First-principles data

NiMn2O4 in P4122, transition: Curie
functional: r2SCAN+U fit to orders
mean-field Curie temperature by the fit to orders: 248 K
Curie-Weiss temperature by the fit to orders: -36 K
magnon bandwidth by the fit to orders: 72 meV
spin-wave stiffness by the fit to orders: 116 meV Å²
measured: NiMn2O4 (Fd-3m): Curie-Weiss temperature -392 K

hexagonal BiZnFe₁₁O₁₉ in P6₃mc, transition: Curie
functional: r2SCAN+U fit to orders
mean-field Curie temperature by the fit to orders: 812 K
Curie-Weiss temperature by the fit to orders: -777 K